VHf2ScC4 (P2/m, #10) by PET-OMAD-S (machine-learned potential) => formation enthalpy -0.7 eV per atom
Fe2NbSr3O9 (P-3m1, #164) by PBEsol+SOC => net spin moment 0.4 μB per atom